Simulation summary

Task: estimate the rev-vdW-DF2 result for the band of the bend of CH bonded to two C and Ru (mixed with the C-C stretch of CH bonded to two C and Ru; the highest in wavenumber of 6 such; 2 modes per cell) at the reacting site before the step C5H5* → C5H4* + H* (earlier: Cp is adsorbed alone) on bare Ru(0001) (1.0 nm² cell) (remark: such values missed their lab check in r2SCAN+rVV10).
Answer: mean harmonic wavenumber weighted by IR intensity 1333 1/cm

Task: estimate the DFT (r2SCAN) result for substitutional aluminum on the zirconium site paired with substitutional aluminum on the zirconium site in monoclinic zirconia (q = -2).
Answer: q_Bader(O) for one atom 1.2 Å from the defect center -1.42 e, q_Bader(O) for one atom 2.0 Å from the defect center -1.39 e, q_Bader(O) for one atom 2.1 Å from the defect center -1.40 e, q_Bader(O) for one atom 2.4 Å from the defect center -1.38 e, q_Bader(O) for one atom 2.7 Å from the defect center -1.46 e and q_Bader(Zr) for one atom 2.8 Å from the defect center 2.64 e

Task: estimate the r2SCAN on HSE06 geometries result for B on C's site next to Mg on Si's site in 4H-SiC (space group P63mc) (4H polytype, charge -2, spin 1/2, on the quasi-cubic site of C and the quasi-cubic site of Si, about C3v symmetry, nucleus: C with 3 Si at 1.81 to 1.82 Å and 1 Mg at 2.07 Å, 3.43 Å from the atom with the most spin, mean of 3 alike) (remark: in a test radical the isotropic part was over 25% off the all-electron value).
Answer: isotropic ¹³C hyperfine coupling constant 12.8 MHz and b(¹³C) (where A∥ = a + 2b) 2.68 MHz

Task: estimate the LAK on r2SCAN geometries result for an H atom (neighbours Zn at 1.61 Å (which has 3 O), Zn at 2.12 Å (5 O), In at 2.26 Å (5 O); nearest O at 2.52 and 2.61 Å) at an O vacancy with one H 2.1 Å away (charge -1; as H on metal; the missing O was bonded to 2 Ga and 1 Zn; the metals nearest to the vacant site are Ga at 1.6 Å, Zn at 1.9 Å, Ga at 1.9 Å, Ga at 2.7 Å and Zn at 3.4 Å) in amorphous In-Ga-Zn oxide (In:Ga:Zn = 2:1:1) (remark: such values missed their lab check, which had only other elements; a learned potential made the glass; it may ionize in a larger cell; metals trap two of the electrons, and in HSE06 such forms are almost never as stable as charge +1).
Answer: ²H quadrupole coupling constant C_Q 0.048 MHz and quadrupole asymmetry parameter η 0.44